First-principles data

| compound | space group | case | functional | remark | result |
|---|---|---|---|---|---|
| RuCoNi₂Si₈ | P2/m | Cu_Ni center (site 2 of 2), on 1 of 4 sublattice sites | PBE | - | density of states within about 0.4 eV of the Fermi energy 0.277 states/eV per atom |
| Ta₃W₃Al₂ | R32 | Si_Al center, doped with 25% silicon | LDA | doubtful | density of states within about 0.4 eV of the Fermi energy 0.611 states/eV per atom |
| TiNiSi₂ | Pmn2₁ | Hf_Ti center, doped with 25% hafnium | rSCAN | - | density of states within about 0.4 eV of the Fermi energy 0.347 states/eV per atom |
| TiAl | C2/m | - | r2SCAN | - | density of states within about 0.4 eV of the Fermi energy 0.606 states/eV per atom |
| Nb₂W₃C₂N₃ | P3m1 | O_C center (site 2 of 2), on 1 of 8 sublattice sites | PBEsol | - | density of states within about 0.4 eV of the Fermi energy 0.306 states/eV per atom |
| HgFeAl4S8 | F-43m | neutral Al vacancy, 28-atom cell | PBEsol | - | density of states within about 0.4 eV of the Fermi energy 0.400 states/eV per atom; spin polarization near EF -13.54 %; net spin magnetic moment per cell 8.158 μB; maximum site-projected spin moment 3.417 μB |
| ordered NbZr₀.₅Ti₀.₅O₄ | Pm | - | PBEsol | - | density of states within about 0.4 eV of the Fermi energy 0.455 states/eV per atom; spin polarization near EF 31.48 %; maximum site-projected spin moment 0.381 μB |
| FeCo₂Pt | C2/m | Ni_Co center, doped with 12.5% nickel | LDA | - | density of states within about 0.4 eV of the Fermi energy 1.166 states/eV per atom; spin polarization near EF -34.18 %; net spin magnetic moment per cell 23.07 μB; maximum site-projected spin moment 2.411 μB |
| Hf₂Ta₃C₅ | C2/m | neutral V_Hf center, 30-atom supercell | r2SCAN | - | density of states within about 0.4 eV of the Fermi energy 0.253 states/eV per atom |
| Li₉Al₄ | C2/m | - | r²SCAN+D3(BJ) | - | density of states within about 0.4 eV of the Fermi energy 0.237 states/eV per atom |
| ordered Ta₀.₅Nb₀.₅S₂ | P6₃/mmc | As_S center (next to 3 Ta), doped with 12.5% arsenic | PBE+D3(BJ) | - | density of states within about 0.4 eV of the Fermi energy 0.547 states/eV per atom |
| Pt5S2Se8 | P-3m1 | - | optB88-vdW | - | density of states within about 0.4 eV of the Fermi energy 0.239 states/eV per atom |